r2SCAN meta-GGA predicts that Au-197 Mossbauer data on Ti6AuAl5 (P2/m, No. 10) has a quadrupole splitting (Au) of -2.95 mm/s, a field gradient Vzz (Au) of -27.8 ×10²¹ V/m² and a field gradient's asymmetry (Au) of 0.02.

r2SCAN meta-GGA gives Zr4Rh3Au (Imm2, No. 44) a field gradient Vzz (Au) of 25.4 ×10²¹ V/m², a field gradient's asymmetry (Au) of 0.02, a quadrupole coupling size (Au) of 335 MHz and a highest NQR line (Au) of 168 MHz.

r²SCAN with HSE06 band edges predicts that a Ba-on-Bi antisite defect (Ba_Bi) in Ba2Bi2O5 (P21/c, No. 14) (in the growth limit that most favours this defect) (remark: further charges may be stable) has a formation energy with Fermi level in mid gap of 0.50 eV.

r²SCAN with HSE06 band edges gives Al on the Si site (Al_Si) in rhombohedral C3S (3a site (0, 0, 0.66), most favorable growth conditions for the defect) (remark: further charges may be stable; The perfect crystal gains by a distortion that a defect or a carrier set off in another calculation, so it is probably unstable at 0 K, and these numbers are for the undistorted form) a formation energy with Fermi level in mid gap of -0.47 eV.